First-principles data

PBE gives Zr₃GeO₈ (space group Pmmm, no. 47) a harmonic average of the effective mass of holes over crystal directions of 2.163 m_e.
PBE gives Ge2STe (space group Cm) (+2% biaxial strain in the (001) plane) a harmonic average of the effective mass of holes over crystal directions of 0.303 m_e, a strain energy per atom of 3.319 meV per atom and a mean biaxial stress (tension positive) of 1.013 GPa.
r²SCAN predicts that LaScB2Se6 (space group R-3) has a harmonic average of the effective mass of holes over crystal directions of 0.557 m_e.
PW91 predicts that SrCaSn₂O₆ (space group P4/mmm, no. 123) (remark: doubtful) has a harmonic average of the effective mass of holes over crystal directions of 1.061 m_e.
PW91 gives LiGaHf2O6 (space group Pmm2) (remark: doubtful) a harmonic average of the effective mass of holes over crystal directions of 4.180 m_e.
PBE+D3 gives LiBaGaP₂ (space group I4̄m2, no. 119) (-1% uniaxial strain along [001]) a harmonic average of the effective mass of holes over crystal directions of 0.253 m_e, a strain energy per atom of 0.556 meV per atom and a tension-positive uniaxial stress of -0.802 GPa.
GLLB-SC predicts that Ge₃Si₃N₈ (space group C2, no. 5) (remark: doubtful) has a harmonic average of the effective mass of holes over crystal directions of 1.528 m_e.
rev-vdW-DF2 gives WMo₃Se₂Te₆ (space group P3m1, no. 156) (remark: doubtful) a harmonic average of the effective mass of holes over crystal directions of 1.722 m_e.
RPBE gives TiWO₅ (space group I4mm, no. 107) (remark: doubtful) a harmonic average of the effective mass of holes over crystal directions of 1.458 m_e.
GLLB-SC gives elpasolite Cs2LiYCl6 (space group Fm-3m) (remark: doubtful) a harmonic average of the effective mass of holes over crystal directions of 1.884 m_e.
PBE gives MgCd₂S₃ (space group P6₃mc, no. 186) (+1% biaxial strain in the (10-10) plane) a harmonic average of the effective mass of holes over crystal directions of 0.469 m_e, a strain energy per atom of 1.029 meV per atom and a mean biaxial stress (tension positive) of 0.772 GPa.
PBE predicts that Tl₂LiBiCl₆ (space group P4/mmm, no. 123) has a harmonic average of the effective mass of holes over crystal directions of 0.204 m_e.